Calculated properties

compound, space group, functional, interband ε2 averaged over 800–2500 nm
TiTa5Mn6, Cmmm, DFT-r2SCAN, 12
ZrPt2Zn2, P21/m, DFT-r2SCAN, 30
LiRh2Si2, P4/mbm, DFT-r2SCAN, 23
V2CuAu, P4mm, DFT-r2SCAN, 32
MoNiRu, P21/m, DFT-r2SCAN, 69
Pd9Ga2Bi, P4/mmm, DFT-r2SCAN, 41
NbCoB2, Pnma, DFT-r2SCAN, 44
LaY3Al4, P4/mmm, DFT-r2SCAN, 24
MgPd3Ga, Cmcm, DFT-r2SCAN, 23
YMg4In2, P42/mnm, DFT-r2SCAN, 41
Sc5BeAl4, P4/mmm, DFT-r2SCAN, 24
La2YSnC, P4/mmm, DFT-r2SCAN, 18
Ba2AuZn4Ge3, P-4m2, DFT-r2SCAN, 26
NdRu2B2, Fddd, DFT-r2SCAN, 26
ScNiBC, P4/nmm, DFT-r2SCAN, 28
In3Te, Imm2, r2SCAN+rVV10, 27
ScZr3, P63/mmc, DFT-r2SCAN, 43
TiRu6Ga5, Cmmm, DFT-r2SCAN, 22
CaYCuSi3, Fmmm, DFT-r2SCAN, 15
Ti4GaSiN2, P-6m2, DFT-r2SCAN, 37
NaVTe2, C2/m, r2SCAN+rVV10, 6.6
Mg4Sb2N, I4/mmm, DFT-r2SCAN, 16
In4GeS3, Pmmn, r2SCAN+rVV10, 6.4
Zr2ZnAl2, C2/m, DFT-r2SCAN, 31
RhIr2Pd, R-3m, DFT-r2SCAN, 96
ScNb6Sn5, R-3m, DFT-r2SCAN, 42
RhNb4S8, P63/mmc, DFT-r2SCAN, 16
CaZrCo4P4, P4/mmm, DFT-r2SCAN, 26
Li2PtP2, P4/mbm, DFT-r2SCAN, 4.0
ScIr6Al5, Immm, DFT-r2SCAN, 30
Ba2InGa2Sb4, C2/m, r2SCAN+rVV10, 20
NbCuGeSi, P4/nmm, DFT-r2SCAN, 21